[r2SCAN+rVV10] Pd2VSe3 in P21/m, monoclinic: electronic DOS at the Fermi energy = 0.60 per eV per atom
[DFT (r2SCAN)] Mg4IrPdGe2 in P-6m2, hexagonal: electronic DOS at the Fermi energy = 0.17 per eV per atom